Calculated properties

KAsO3 [Pbcn] by DD-r2SCANH with spin-orbit coupling → computed energy gap 7.70 eV
SbCl5 [P63/mmc] by HSEsol → computed energy gap 3.28 eV
LiRaSeF [R-3m] by hybrid DFT (HSE06) → computed energy gap 3.54 eV
TlY3F10 [Fm-3m] by r2SCANh → computed energy gap 7.17 eV
Ag2PSe3 [R-3] by r2SCAN+D4 → computed energy gap 0.94 eV
CsNdTe2 [R-3m] by hybrid DFT (HSE06) (remark: 4f levels left out) → computed energy gap 1.87 eV
CeThN3 [R-3m] by DFT (r2SCAN) → computed energy gap 0.59 eV
CuF4 [Cmce] by DFT (r2SCAN) → computed energy gap 0.00 eV